Simulation summary

DFT (r2SCAN) predicts that 119Sn Mössbauer spectroscopy of Pd₆GaSn (space group No. 123) has a Sn isomer shift relative to CaSnO₃ or SnO₂ of 1.66 mm/s, a quadrupole splitting ΔEQ of Sn of -0.05 mm/s, a Vzz at the Sn nucleus of 0.55 ×10²¹ V/m² and an EFG asymmetry parameter η at the Sn site of 0.00. DFT (r2SCAN) gives 119Sn Mössbauer spectroscopy of Mg₂Ir₃Sn (space group No. 164) a Sn isomer shift relative to CaSnO₃ or SnO₂ of 1.01 mm/s, a quadrupole splitting ΔEQ of Sn of 0.05 mm/s, a Vzz at the Sn nucleus of -0.57 ×10²¹ V/m² and an EFG asymmetry parameter η at the Sn site of 0.00. DFT (r2SCAN) gives 119Sn Mössbauer spectroscopy of Li₅Sn₂ (space group No. 166) a Sn isomer shift relative to CaSnO₃ or SnO₂ of 1.89 mm/s, a quadrupole splitting ΔEQ of Sn of -0.95 mm/s, a Vzz at the Sn nucleus of 11.5 ×10²¹ V/m² and an EFG asymmetry parameter η at the Sn site of 0.00. DFT (r2SCAN) predicts that 119Sn Mössbauer spectroscopy of Ce₃NiPt₂InSn₂ (space group No. 38) has a Sn isomer shift relative to CaSnO₃ or SnO₂ of 1.81 mm/s, a quadrupole splitting ΔEQ of Sn of -0.89 mm/s, a Vzz at the Sn nucleus of 9.65 ×10²¹ V/m² and an EFG asymmetry parameter η at the Sn site of 0.83. DFT (r2SCAN) predicts that 119Sn Mössbauer spectroscopy of LiNbO3-type manganese metastannate has a Sn isomer shift relative to CaSnO₃ or SnO₂ of 0.16 mm/s, a quadrupole splitting ΔEQ of Sn of -0.12 mm/s, a Vzz at the Sn nucleus of 1.43 ×10²¹ V/m² and an EFG asymmetry parameter η at the Sn site of 0.00. r²SCAN+rVV10 gives the 119Sn Mössbauer spectrum of PtSn(NH3)4Cl6 (space group Cmce) a Sn isomer shift relative to CaSnO₃ or SnO₂ of 0.68 mm/s, a quadrupole splitting ΔEQ of Sn of 0.26 mm/s, a Vzz at the Sn nucleus of -3.14 ×10²¹ V/m² and an EFG asymmetry parameter η at the Sn site of 0.09. DFT (r2SCAN) gives 119Sn Mössbauer spectroscopy of Y₂SnSi₂ (space group No. 127) a Sn isomer shift relative to CaSnO₃ or SnO₂ of 2.33 mm/s, a quadrupole splitting ΔEQ of Sn of 1.53 mm/s, a Vzz at the Sn nucleus of -18.4 ×10²¹ V/m² and an EFG asymmetry parameter η at the Sn site of 0.00. DFT (r2SCAN) gives 119Sn Mössbauer spectroscopy of YRh₂Sn (space group No. 194) a Sn isomer shift relative to CaSnO₃ or SnO₂ of 1.61 mm/s, a quadrupole splitting ΔEQ of Sn of -1.20 mm/s, a Vzz at the Sn nucleus of 14.5 ×10²¹ V/m² and an EFG asymmetry parameter η at the Sn site of 0.00. DFT (r2SCAN) predicts that 119Sn Mössbauer spectroscopy of Rh₂ZrSn (space group No. 59) has a Sn isomer shift relative to CaSnO₃ or SnO₂ of 1.37 mm/s, a quadrupole splitting ΔEQ of Sn of -0.03 mm/s, a Vzz at the Sn nucleus of 0.35 ×10²¹ V/m² and an EFG asymmetry parameter η at the Sn site of 0.53. DFT (r2SCAN) predicts that 119Sn Mössbauer spectroscopy of Ba₃CaSn₂O₆ (space group No. 164) has a Sn isomer shift relative to CaSnO₃ or SnO₂ of 1.79 mm/s, a quadrupole splitting ΔEQ of Sn of 2.12 mm/s, a Vzz at the Sn nucleus of -25.6 ×10²¹ V/m² and an EFG asymmetry parameter η at the Sn site of 0.00. r²SCAN+rVV10 gives the 119Sn Mössbauer spectrum of Ba2ZnSnSe5 (space group Cmc21) a Sn isomer shift relative to CaSnO₃ or SnO₂ of 1.49 mm/s, a quadrupole splitting ΔEQ of Sn of 0.84 mm/s, a Vzz at the Sn nucleus of -10.1 ×10²¹ V/m² and an EFG asymmetry parameter η at the Sn site of 0.25. r²SCAN+rVV10 gives 119Sn Mössbauer spectroscopy of Ba₂GaSnS₅ (space group No. 36) a Sn isomer shift relative to CaSnO₃ or SnO₂ of 2.56 mm/s, a quadrupole splitting ΔEQ of Sn of 0.60 mm/s, a Vzz at the Sn nucleus of -6.98 ×10²¹ V/m² and an EFG asymmetry parameter η at the Sn site of 0.43. DFT (r2SCAN) predicts that 119Sn Mössbauer spectroscopy of Ti₆PtSn (space group No. 200) has a Sn isomer shift relative to CaSnO₃ or SnO₂ of 1.57 mm/s and a quadrupole splitting ΔEQ of Sn of 0.00 mm/s. DFT (r2SCAN) gives 119Sn Mössbauer spectroscopy of La₂SnF₈ (space group No. 12) a Sn isomer shift relative to CaSnO₃ or SnO₂ of 4.72 mm/s, a quadrupole splitting ΔEQ of Sn of -0.51 mm/s, a Vzz at the Sn nucleus of 6.01 ×10²¹ V/m² and an EFG asymmetry parameter η at the Sn site of 0.36. r²SCAN+rVV10 gives the 119Sn Mössbauer spectrum of Rb4SnSiS6 (space group Cm) a Sn isomer shift relative to CaSnO₃ or SnO₂ of 1.27 mm/s, a quadrupole splitting ΔEQ of Sn of 1.29 mm/s, a Vzz at the Sn nucleus of -13.8 ×10²¹ V/m² and an EFG asymmetry parameter η at the Sn site of 0.91. DFT (r2SCAN) gives 119Sn Mössbauer spectroscopy of Pd₅Ga₂Sn (space group No. 140) a Sn isomer shift relative to CaSnO₃ or SnO₂ of 1.52 mm/s, a quadrupole splitting ΔEQ of Sn of 0.28 mm/s, a Vzz at the Sn nucleus of -3.34 ×10²¹ V/m² and an EFG asymmetry parameter η at the Sn site of 0.00. DFT (r2SCAN) predicts that 119Sn Mössbauer spectroscopy of BeSnAsP (space group No. 9) has a Sn isomer shift relative to CaSnO₃ or SnO₂ of 1.71 mm/s, a quadrupole splitting ΔEQ of Sn of -0.12 mm/s, a Vzz at the Sn nucleus of 1.44 ×10²¹ V/m² and an EFG asymmetry parameter η at the Sn site of 0.16. DFT (r2SCAN) gives 119Sn Mössbauer spectroscopy of Mg₂SnNb₂O₈ (space group No. 15) a Sn isomer shift relative to CaSnO₃ or SnO₂ of 4.32 mm/s, a quadrupole splitting ΔEQ of Sn of 0.29 mm/s, a Vzz at the Sn nucleus of -3.36 ×10²¹ V/m² and an EFG asymmetry parameter η at the Sn site of 0.50. DFT (r2SCAN) predicts that 119Sn Mössbauer spectroscopy of LaYPd₄Sn₂ (space group No. 187) has a Sn isomer shift relative to CaSnO₃ or SnO₂ of 1.66 mm/s, a quadrupole splitting ΔEQ of Sn of -1.18 mm/s, a Vzz at the Sn nucleus of 14.2 ×10²¹ V/m² and an EFG asymmetry parameter η at the Sn site of 0.00. r²SCAN+rVV10 gives 119Sn Mössbauer spectroscopy of KAcSnSe₃ (space group No. 11) a Sn isomer shift relative to CaSnO₃ or SnO₂ of 2.87 mm/s, a quadrupole splitting ΔEQ of Sn of 0.95 mm/s, a Vzz at the Sn nucleus of -11.4 ×10²¹ V/m² and an EFG asymmetry parameter η at the Sn site of 0.06. DFT (r2SCAN) predicts that the 119Sn Mössbauer spectrum of Ba2Mg6Sn3 (space group P-62m) has a Sn isomer shift relative to CaSnO₃ or SnO₂ of 1.89 mm/s, a quadrupole splitting ΔEQ of Sn of 0.58 mm/s, a Vzz at the Sn nucleus of -6.95 ×10²¹ V/m² and an EFG asymmetry parameter η at the Sn site of 0.23. DFT (r2SCAN) gives 119Sn Mössbauer spectroscopy of MnSnF₆ (space group No. 149) a Sn isomer shift relative to CaSnO₃ or SnO₂ of -0.28 mm/s, a quadrupole splitting ΔEQ of Sn of 0.18 mm/s, a Vzz at the Sn nucleus of -2.21 ×10²¹ V/m² and an EFG asymmetry parameter η at the Sn site of 0.00. DFT (r2SCAN) gives 119Sn Mössbauer spectroscopy of Mg₃Rh₄Sn (space group No. 166) a Sn isomer shift relative to CaSnO₃ or SnO₂ of 1.28 mm/s, a quadrupole splitting ΔEQ of Sn of 0.10 mm/s, a Vzz at the Sn nucleus of -1.17 ×10²¹ V/m² and an EFG asymmetry parameter η at the Sn site of 0.00. DFT (r2SCAN) gives 119Sn Mössbauer spectroscopy of Sn₃(PO₄)F₃ (space group No. 146) a Sn isomer shift relative to CaSnO₃ or SnO₂ of 3.39 mm/s, a quadrupole splitting ΔEQ of Sn of 2.12 mm/s, a Vzz at the Sn nucleus of -25.2 ×10²¹ V/m² and an EFG asymmetry parameter η at the Sn site of 0.33. DFT (r2SCAN) gives the 119Sn Mössbauer spectrum of Ga5Sn2 (space group C2/m) a Sn isomer shift relative to CaSnO₃ or SnO₂ of 2.68 mm/s, a quadrupole splitting ΔEQ of Sn of -0.54 mm/s, a Vzz at the Sn nucleus of 6.56 ×10²¹ V/m² and an EFG asymmetry parameter η at the Sn site of 0.05. DFT (r2SCAN) gives 119Sn Mössbauer spectroscopy of Mg₂ZnSn₂ (space group No. 72) a Sn isomer shift relative to CaSnO₃ or SnO₂ of 2.34 mm/s, a quadrupole splitting ΔEQ of Sn of 0.45 mm/s, a Vzz at the Sn nucleus of -5.43 ×10²¹ V/m² and an EFG asymmetry parameter η at the Sn site of 0.09. DFT (r2SCAN) gives the 119Sn Mössbauer spectrum of La2GaSn (space group Amm2) a Sn isomer shift relative to CaSnO₃ or SnO₂ of 1.86 mm/s, a quadrupole splitting ΔEQ of Sn of 0.91 mm/s, a Vzz at the Sn nucleus of -10.1 ×10²¹ V/m² and an EFG asymmetry parameter η at the Sn site of 0.75. DFT (r2SCAN) gives the 119Sn Mössbauer spectrum of Fe4Ni15Sn (space group P4/mmm) a Sn isomer shift relative to CaSnO₃ or SnO₂ of 1.39 mm/s, a quadrupole splitting ΔEQ of Sn of -0.24 mm/s, a Vzz at the Sn nucleus of 2.89 ×10²¹ V/m² and an EFG asymmetry parameter η at the Sn site of 0.00. DFT (r2SCAN) gives 119Sn Mössbauer spectroscopy of Sc₄SnBiO (space group No. 63) a Sn isomer shift relative to CaSnO₃ or SnO₂ of 1.68 mm/s, a quadrupole splitting ΔEQ of Sn of 0.16 mm/s, a Vzz at the Sn nucleus of -1.76 ×10²¹ V/m² and an EFG asymmetry parameter η at the Sn site of 0.84. DFT (r2SCAN) predicts that the 119Sn Mössbauer spectrum of Ag2SnF8 (space group C2/m) has a Sn isomer shift relative to CaSnO₃ or SnO₂ of -0.27 mm/s, a quadrupole splitting ΔEQ of Sn of -0.36 mm/s, a Vzz at the Sn nucleus of 4.34 ×10²¹ V/m² and an EFG asymmetry parameter η at the Sn site of 0.02. DFT (r2SCAN) predicts that 119Sn Mössbauer spectroscopy of stannite-type copper magnesium tin sulfide has a Sn isomer shift relative to CaSnO₃ or SnO₂ of 1.58 mm/s, a quadrupole splitting ΔEQ of Sn of -0.02 mm/s, a Vzz at the Sn nucleus of 0.25 ×10²¹ V/m² and an EFG asymmetry parameter η at the Sn site of 0.00. r²SCAN+rVV10 predicts that 119Sn Mössbauer spectroscopy of BaCaSnCl₆ (space group No. 163) has a Sn isomer shift relative to CaSnO₃ or SnO₂ of 4.40 mm/s, a quadrupole splitting ΔEQ of Sn of -0.13 mm/s, a Vzz at the Sn nucleus of 1.52 ×10²¹ V/m² and an EFG asymmetry parameter η at the Sn site of 0.00.